First-principles data

Task: estimate the r2SCAN meta-GGA result for B on Al's site next to Mg on Al's site in wurtzite AlN (space group P63mc) (charge -1) (remark: such values missed their lab check).
Answer: initial-state N 1s core-level shift ΔEB with respect to the perfect crystal for the atom at 3.4 Å from the defect centre -1.11 eV and initial-state N 1s core-level shift ΔEB with respect to the perfect crystal for the atom at 3.5 Å from the defect centre -0.61 eV

Q: What does r2SCAN meta-GGA give for an interstitial H atom next to a Be-on-B substitution in hexagonal boron nitride (using measured cell parameters, net charge 0) (remark: such values missed their lab check)?
A: The initial-state N 1s core-level shift ΔEB with respect to the perfect crystal for the atom at 1.0 Å from the defect centre is 0.94 eV, the mean initial-state N 1s binding energy shift of 2 atoms at 2.0 Å from the defect centre, relative to the pristine crystal is -1.41 eV, the initial-state N 1s core-level shift ΔEB with respect to the perfect crystal for the atom at 2.7 Å from the defect centre is 0.14 eV, the initial-state N 1s core-level shift ΔEB with respect to the perfect crystal for the atom at 2.9 Å from the defect centre is 0.26 eV and the mean initial-state N 1s binding energy shift of 2 atoms at 3.6 Å from the defect centre, relative to the pristine crystal is 0.21 eV.